First-principles data

CaMg2Co (space group Cmcm); LDA; near-Fermi-level density of states (DOS, window half-width ≈ 0.2 eV): 0.681 states/eV per atom
TiPt2Se3Te3 (space group P31m), under biaxial strain of +2.4% in the (0001) plane; HSE06+D3(BJ); near-Fermi-level density of states (DOS, window half-width ≈ 0.2 eV): 0.087 states/eV per atom
V (space group P6_3/mmc); r2SCAN; near-Fermi-level density of states (DOS, window half-width ≈ 0.2 eV): 1.436 states/eV per atom; Fermi velocity averaged over the Fermi surface: 2.575 10⁵ m/s
NbPt3 (space group I4/mmm), +2.4% biaxial strain in the (001) plane; HSE06 (remark: doubtful: the average over energy may be far from the value at the Fermi level itself, and can even change the other way); near-Fermi-level density of states (DOS, window half-width ≈ 0.2 eV): 0.294 states/eV per atom
Co5Mn2 (space group C2/m), at the lattice parameters of Co5Pd2; BEEF-vdW; near-Fermi-level density of states (DOS, window half-width ≈ 0.2 eV): 1.409 states/eV per atom; spin polarisation in the vicinity of the Fermi level: -36.29 %; maximum site-projected spin moment: 3.092 μ_B
antiperovskite Sc3InN; vdW-DF-cx; near-Fermi-level density of states (DOS, window half-width ≈ 0.2 eV): 0.469 states/eV per atom
L12 Ni3Fe, (111)-plane biaxial strain: +4.5%, cell clamped out of plane; HSE06; near-Fermi-level density of states (DOS, window half-width ≈ 0.2 eV): 0.161 states/eV per atom; spin polarisation in the vicinity of the Fermi level: 66.58 %; maximum site-projected spin moment: 3.609 μ_B; ΔE vs. the undeformed cell: 57.37 meV/atom; average in-plane stress (tensile positive): 15.91 GPa [lab value: unstrained Ni3Fe (Pm-3m): ordered moment = 3 μB (for Fe, ordered alloy, approximate value, neutron scattering)]
Y5Cu4Al (space group P4/mmm); LDA; near-Fermi-level density of states (DOS, window half-width ≈ 0.2 eV): 0.634 states/eV per atom